Simulation summary

We ran r²SCAN-D4//ωB97X-D3(BJ) on the gas-phase dissociation acnac → CH3NCCHC(O)CH3 + CH3 (parent molecule: the neutral radical of the 4-methylamino-3-penten-2-onato ligand) (remark: not checked against measurements) and found that its bond strength (BDE, 0 K) is 1.52 eV.
We ran LDA on wz-ZnO with a cation-site Be concentration of 50% (σ = 0, single SQS configuration, Zn24Be24O48) (remark: the same calculation in r2SCAN+rVV10 missed its lab check) and found that its high-frequency relative permittivity ε_∞ perpendicular to c is 3.78 and its ε_zz^∞ (z ∥ c) is 3.87.
When Zr-substituted perovskite SrTiO3 (1 Zr on Ti sites per 4 formula units) ((111) film at +2% biaxial strain, space group P1, pseudocubic axes a ≤ b ≤ c, single domain at 0 K and fixed strain) is calculated with r²SCAN+rVV10 with PBEsol's Born charges and ε∞ (remark: this method missed its lab check; for one orientation of the dopants; the cell is polar, so this may be a frozen ferroelectric's response; omits the quantum motion that keeps real SrTiO3 non-polar), the through-thickness large-signal dielectric constant κ for a ±1 MV/cm field swing is 70.4, the out-of-plane induced polarization at 1 MV/cm (stiffer sense) is 6.00 μC/cm2 and the ESD (1 MV/cm, field normal to film, stiffer sense) is 3.01 J/cm³.
When a freestanding 1.46-nm-diameter nanowire oriented along the [110] direction of nickel monoaluminide (NiAl) in Pm-3m, No. 221 (58-atom Al29Ni29 repeat unit) is calculated with r²SCAN (remark: a slightly lower magnetic state may exist), the electronic density of states at the Fermi energy, N(E_F) is 0.505 states/(eV atom).
When the H_{i}–O_{F} pair in cubic calcium fluoride (most favourable atomic arrangement for each defect charge) is calculated with DD-r²SCAN (remark: the pair may not be bound; not checked against measurements), the trap level E_t − E_v (+2/+1) is 2.93 eV, the linear pressure coefficient of ε(+2/+1) − E_VBM is -54 meV/GPa and the pressure coefficient of the energy separation from the (+2/+1) level up to the CBM is 125 meV/GPa.
We ran HSE06-D3(BJ)//r²SCAN+rVV10 on an inhibitor layer of benzoic acid (bound by PhCOOH + OH* → C7H5O2* + H2O) on amorphous SiO2 with 4.1 OH/nm² (surface cell area 1.45 nm²) (remark: r2SCAN+rVV10 missed its lab check on layers' densities and losses; one patch of a glass that a learned potential made; the slab has a lower form) and found that its reaction energy per additional molecule on increasing the coverage from 0 to 0.7 nm⁻² is -0.49 eV, its reaction energy per additional molecule on increasing the coverage from 0.7 to 1.4 nm⁻² is -0.16 eV, its reaction energy per additional molecule on increasing the coverage from 1.4 to 2.1 nm⁻² is 0.06 eV, its reaction energy per additional molecule on increasing the coverage from 2.1 to 2.8 nm⁻² is -0.01 eV, its reaction energy per additional molecule on increasing the coverage from 2.8 to 3.4 nm⁻² is 0.04 eV and its reaction energy per additional molecule on increasing the coverage from 3.4 to 4.1 nm⁻² is 0.58 eV.
We ran DD-r²SCAN on the Sn_{Si}–S_{Si} pair in c-silicon (net spin moment: 0 μB for charge +2, 1 μB for charge +1) (remark: such barriers missed their lab check, and real ones can be far lower) and found that its hole capture barrier E_b (classical, CCD, initial charge state q = +1) is 1.40 eV and its E_b (Marcus), hole capture, q = +1 is 1.69 eV.
When the reaction Ru(dmpd)2 → Ru(dmpd)* + dmpd* (Ru(dmpd)2 = bis(2,4-dimethylpentadienyl)ruthenium) on amorphous MoO3 with 4.1 OH per nm² (a model of molybdenum's native oxide) (1.46 nm² cell, gas at 10 Pa) is calculated with transition-state theory on HSE06-D3(BJ)//r²SCAN+rVV10 (remark: r2SCAN+rVV10 missed its lab check on sticking probabilities; a structure isn't fully relaxed; from a constrained structure, not a true saddle; includes a surface proton's move; its electronic state is in doubt; one patch of a glass that a learned potential made; the product can fall back, so it assumes a further step that takes 1 s; with estimated vibrations), the log10(r_net / s⁻¹) per site at 150 °C, competing reactions neglected is -19.0, the log10(r_net / s⁻¹) per site at 250 °C, competing reactions neglected is -18.9, the log10(r_net / s⁻¹) per site at 350 °C, competing reactions neglected is -18.8 and the log10(r_net / s⁻¹) per site at 450 °C, competing reactions neglected is -18.7.
We ran GGA-PBEsol on polar Pca2₁ HfO2 containing La on 12.5% of cation sites together with compensating O-site vacancies on 3.12% of O sites (σ = 0, single SQS configuration, Hf28La4O62) and found that its mean static dielectric constant at fixed strain is 25.1, its static k value along the long a-axis at fixed strain is 23.3, its clamped static relative permittivity along b is 25.6 and its clamped static relative permittivity along the polar axis c is 26.5.
When wurtzite-type GaN ((0001) epitaxial film, in-plane biaxial strain +1%) is calculated with GGA-PBEsol (remark: not checked against measurements), the longitudinal wave velocity along the c axis at constant electric displacement is 7.83 km s⁻¹.
We ran PBE0-D3(BJ)//ωB97X-D3(BJ) on the gas-phase dissociation PhNHMe → C7H8N (SMILES C[N]c1ccccc1) + H (parent molecule: N-methylaniline) (remark: not checked against measurements) and found that its bond strength (BDE, 0 K) is 3.65 eV.
We ran rev-vdW-DF2 on the reaction HCO* → CH* + O* on Ir(211) and found that its C-O bond length in the transition state (breaking bond) is 1.83 Å, its absolute value of the transition-state imaginary frequency, frozen slab is 542 cm⁻¹, its total net Bader charge of the adsorbed species in the TS geometry is -0.82 e and its ZPE correction to E_a,fwd is -0.05 eV.